| Compound | Space group | Method | Work function φ [eV] |
|---|---|---|---|
| (112)-oriented Ga1 La2 Pt3 Si4 surface | No. 115 | DFT-r2SCAN | 3.96 |
| (001)-oriented Ga1 Mg2 Pd2 surface | No. 71 | DFT-r2SCAN | 3.26 |